First-principles data

| Compound | Symmetry | Case | Theory | Remark | Result |
|---|---|---|---|---|---|
| clean (100) surface of TiN | - | reaction MoO2Br2 → MoO2Br* + Br* at a full inhibitor layer of bis(dimethylamino)dimethylsilane (bound by SiMe2(NMe2)2 → SiC4H12N* + C2H6N*; 1.1 per nm²), less one molecule per cell,, 1.78 nm² cell | r²SCAN+rVV10 | not checked against measurements; its electronic state is in doubt | apparent barrier (transition state vs. separated reactants) -4.39 eV; E_TS − E_IS, with the adsorbed state as initial state (IS) 0.73 eV; ΔE‡ shift of the TS level by the inhibitor (inhibited − uninhibited, best site on each) -0.19 eV; energy change of reaction from isolated reactants to adsorbed products -4.54 eV |
| Ag_2 cluster on α-cristobalite SiO2(101) functionalized with F at 4.9 per nm² | - | unreacted with the surface | PBEsol | the same calculation in r2SCAN+rVV10 missed its lab check | energy of the heaped or upright form less the flat-lying form -0.01 eV |
| AlH(CH3)2* → Al(CH3)2* + H* on Al/Ni-terminated NiAl(110) with 8.5 preadsorbed CO per nm² | - | 0.94 nm² cell | RPBE//rev-vdW-DF2 | the reactant is unbound in this method, so this means little | energy barrier for the surface reaction from the adsorbed initial state 0.26 eV |
| Al3Lu | Pm-3m | jump of one host Al atom into a neighboring Al vacancy, 2.94 Å jump with fractional vector 0.5, 0, 0.5 | RPBE + a wind-force scattering model | the same calculation in r2SCAN missed its lab check; its sign is often wrong in transition metals | electron-wind parameter K = ρZ_wind for I ∥ jump vector, counted negative when the wind drives the atom along the electron flow -106 micro-ohm cm |
| pristine anatase TiO2(001) | - | etch step CF4(g) → CF3 (on 1 O and 1 Ti) + F (on 1 Ti) (CF4 breaking its C-F bond), 1.28 nm² cell | r²SCAN+rVV10 | not checked against measurements | E_ads of the reactant prior to reaction (more negative = stronger binding) -0.29 eV; reaction energy from the separated reactants to the product -2.69 eV |
| the reaction SiHBr2* → SiBr2* + H* on Si-terminated TiSi(210) (axes b < c < a) | - | - | harmonic transition-state theory on rev-vdW-DF2 | this method missed its lab check on barriers | log10 of the forward rate constant in s⁻¹ at 200 °C 7.3; log10 of the forward rate constant in s⁻¹ at 300 °C 8.3; log10 of the forward rate constant in s⁻¹ at 400 °C 9.1; lg(k_rev/s⁻¹) at 300 °C, site-normalised, unit coverages 8.6 |
| the gas-phase dissociation SiF3(StBu) → SiF3 + StBu | - | - | B2GP-PLYP-D3(BJ)//ωB97X-D3(BJ) | not checked against measurements | bond dissociation energy D_0 4.01 eV |
| the gas-phase reaction ReI4 → ReI3 + I | - | - | r²SCAN-D4//PBE0-D3(BJ) | a ground state's spin is unsure | bond dissociation enthalpy (BDE) at 298 K 217.1 kJ mol⁻¹ |
| the gas-phase dissociation BH(NEt2) → BH + NEt2 | - | - | ωB97M-V//ωB97X-D3(BJ) | not checked against measurements | bond dissociation energy D_0 4.51 eV |
| gaseous Si(allyl)H3 | - | name: (allyl)silane | ωB97M-V without VV10//ωB97X-D3(BJ) | - | permanent electric dipole moment 0.57 D |
| single Au atom on freestanding 1H-WSe2 monolayer with an Se divacancy formed by removing the top and bottom Se atoms of one column | - | where it lands | r²SCAN+rVV10 | - | Bader charge on the Au atom -0.25 e; Hirshfeld magnetic moment of Au 0.04 μB; total spin moment M_tot 1 μB; shortest Au-W distance 2.70 Å |
| polar orthorhombic (Pca21) ZrO2 with Ti on 6.25% of the cation sites | - | (001) film at 0% biaxial strain, one quasi-random Zr30Ti2O64 cell, uniform polarization reversal with oxygen crossing the cation planes, through Pbcm | r²SCAN+rVV10 | - | mean anion displacement relative to the cations 0.710 Å; effective charge of an anion over its travel -2.02 e |